Simulation summary

PbGa3Zn2Sr2Ba3 (space group P-6m2)
functional: r²SCAN
magnetic moment: 0.00 Bohr magnetons per atom

ThIr (space group Cmcm)
functional: r²SCAN
magnetic moment: 0.00 Bohr magnetons per atom

AuCd-type PtMo
functional: r²SCAN
magnetic moment: 0.00 Bohr magnetons per atom

AgSb2Se3Cl (space group C2/m)
functional: r2SCAN+rVV10
magnetic moment: 0.00 Bohr magnetons per atom

calcium hydroxide (space group R-3m)
functional: r2SCAN+rVV10
magnetic moment: 0.00 Bohr magnetons per atom

BiTh2N2 (space group I4/mmm)
functional: PBEsol
magnetic moment: 0.00 Bohr magnetons per atom

Ta4Pb3O13 (space group R3m)
functional: HSE06
magnetic moment: 0.00 Bohr magnetons per atom

SnZr2Sb3 (space group P-4m2)
functional: r²SCAN
magnetic moment: 0.00 Bohr magnetons per atom

MnMgCs2Cl6 (space group Fm-3m)
functional: r2SCAN+rVV10
magnetic moment: 0.00 Bohr magnetons per atom

OsTc2Ta2Zr (space group Pmma)
functional: r²SCAN
magnetic moment: 0.00 Bohr magnetons per atom

BaSnBr2F2 (space group P4mm)
functional: r²SCAN
magnetic moment: 0.00 Bohr magnetons per atom

TlNaSe2 (space group I41/amd)
functional: r²SCAN
magnetic moment: 0.00 Bohr magnetons per atom

ZnBaPo2 (space group I4/mcm)
functional: r2SCAN+rVV10
magnetic moment: 0.00 Bohr magnetons per atom

Mg4As2S (space group Fd-3m)
functional: r2SCAN+rVV10
magnetic moment: 0.00 Bohr magnetons per atom

zinc-blende BP (space group F-43m)
functional: HSE06
magnetic moment: 0.00 Bohr magnetons per atom

SnPd2Ca2 (space group Fdd2)
functional: r²SCAN
magnetic moment: 0.00 Bohr magnetons per atom

Al3BS6 (space group Cm)
functional: r²SCAN
magnetic moment: 0.00 Bohr magnetons per atom

scandium pyrogermanate (space group P41212)
functional: r²SCAN
magnetic moment: 0.00 Bohr magnetons per atom

PdRb2Se2 (space group Immm)
functional: r2SCAN+rVV10
magnetic moment: 0.00 Bohr magnetons per atom

Y2CBi (space group P63/mmc)
functional: r²SCAN
magnetic moment: 0.00 Bohr magnetons per atom

TaScSe2S2 (space group C2/m)
functional: vdW-DF3-opt2
magnetic moment: 0.00 Bohr magnetons per atom

ThO2HCl (space group P3m1)
functional: HSE06
magnetic moment: 0.00 Bohr magnetons per atom

tin monosulfide (space group P1)
functional: r²SCAN
magnetic moment: 0.00 Bohr magnetons per atom

Sr2SiAs2F2 (space group P-4m2)
functional: r2SCAN+rVV10
magnetic moment: 0.00 Bohr magnetons per atom

ZnCsPS4 (space group I222)
functional: r2SCAN+rVV10
magnetic moment: 0.00 Bohr magnetons per atom

Cs3Au3P2 (space group R-3m)
functional: r2SCAN+rVV10
magnetic moment: 0.00 Bohr magnetons per atom

SrY2O4 (space group Pnma)
functional: r²SCAN
magnetic moment: 0.00 Bohr magnetons per atom

strontium hydride chloride (space group P4/nmm)
functional: HSE06
magnetic moment: 0.00 Bohr magnetons per atom

Ta3Pb2TlO10 (space group P4/mmm)
functional: HSE06
magnetic moment: 0.00 Bohr magnetons per atom

HfPS (space group P4/nmm)
functional: r²SCAN
magnetic moment: 0.00 Bohr magnetons per atom

PdSnTe (space group Pca21)
functional: r2SCAN+rVV10
magnetic moment: 0.00 Bohr magnetons per atom

Ru2YB2 (space group P6222)
functional: r²SCAN
magnetic moment: 0.00 Bohr magnetons per atom